| crystal | space group | system | functional | result |
|---|---|---|---|---|
| Al2AsP | P-4m2 | (100) surface | r²SCAN | surface energy γ 0.94 J m-2 |
| BiCd4O(BO3)3 | Cm | (20-1) surface | r²SCAN | surface energy γ 0.55 J m-2 |
| HgAs2O6 | P-31m | - | r²SCAN | splitting between the lowest and next conduction bands at the conduction band minimum 4.07 eV; smallest separation ΔE_min to the next band for near-edge hole states 0.00 eV; hole effective mass in the lightest direction 0.74 m_0; maximum eigenvalue of the hole effective-mass tensor 1.33 m_0; abs(E_v↑ − E_v↓) 0.00 eV; VB1–VB2 splitting at the VBM 0.04 eV |
| La2(CN2)NCl | Cmmm | - | r²SCAN | magnetization M 0.00 Bohr magnetons per atom |
| Y3BiO7 | Cmcm | (011) surface | r²SCAN | ionization potential (IP) 6.09 eV |
| Rb2SnAs2 | Ibam | - | Boltzmann equation in r2SCAN+rVV10 | r2SCAN BTE coherent share of κ_lat at 300 K 12.37 %; max/min LTC anisotropy at 300 K (DFT-r2SCAN + BTE) 2.34; smallest principal value of the lattice thermal conductivity tensor at 300 K from the Boltzmann transport equation with r²SCAN 0.58 W/m-K; average phonon broadening relative to mode frequency at 300 K from the BTE with the r2SCAN functional 3.83 %; isotropically averaged lattice contribution to the thermal conductivity at 300 K (vdW-corrected r2SCAN) 0.87 W/m-K |
| Zn2Au3Ba | Cmcm | - | r²SCAN | V/N 21.7 Å3/atom |
| (10-1) CrAg2Cl6 surface | P-1 | - | r2SCAN+rVV10 | surface energy γ 0.30 J m-2 |
| CaNb2O4 | Pbcm | - | r²SCAN | lattice contribution to the thermal conductivity along a at 300 K (Boltzmann transport, r2SCAN functional) 34.39 W/m-K; κ_L along b at 300 K (r2SCAN, phonon BTE) 11.41 W/m-K; c-axis lattice thermal conductivity at 300 K from the Boltzmann transport equation with r2SCAN 32.03 W/m-K; phonon mean-free-path at a normalised accumulated thermal conductivity of 0.5 at 300 K (Peierls–Boltzmann equation, r²SCAN) 68.2 nm; isotope-pure κ_ph at T = 300 K, averaged over directions (BTE, r2SCAN) 26.48 W/m-K; 4-phonon to total scattering rate ratio for heat-carrying modes (phonon BTE, r2SCAN, 300 K) 3.3 % |
| HgLu2O4 | P-3m1 | - | r²SCAN | ΔH_f -2.86 eV atom⁻¹ |
| Pb3NiSc5 | P63/mcm | - | r²SCAN | shear elastic modulus 44 GPa; tensile modulus 110 GPa |
| Os5Sc2B4 | Pbam | - | r²SCAN | ΔH_f -0.53 eV atom⁻¹ |
| ZnBeSi2As4 | I-4 | - | r2SCANh | calculated energy band gap 1.88 eV |
| TaSr3As3O | Pnma | temperature: 300, mass of: Sr, mass: 137.3 | Boltzmann equation in r2SCAN+rVV10, with Sr's mass set to 137.3 | orientation-averaged phonon thermal conductivity at 300 K from the Boltzmann transport equation using r²SCAN and a modified mass for one element 3.05 W/m-K; lattice thermal conductivity along the most conductive direction at 300 K (BTE, r2SCAN, atomic mass of one element changed) 3.67 W/m-K; κ_lat along the lowest-conductivity axis (T = 300 K, BTE, r²SCAN, mass of one atomic species changed) 2.09 W/m-K; ratio of maximum to minimum directional lattice thermal conductivity at 300 K from the Boltzmann transport equation with r2SCAN and an altered atomic mass for one element 1.76; isotopically pure average lattice thermal conductivity at 300 K (r2SCAN, BTE, one element's mass changed) 3.08 W/m-K; r²SCAN BTE mode-averaged phonon linewidth normalized by frequency at 300 K with mass substitution on one element 1.15 % |
| RuScCa2O6 | P21/c | - | r²SCAN | frequency of the lowest-lying optical mode 116 cm^-1 |
| InNi6Ta | P63/mmc | - | r2SCAN+rVV10 | magnetization M 0.00 Bohr magnetons per atom |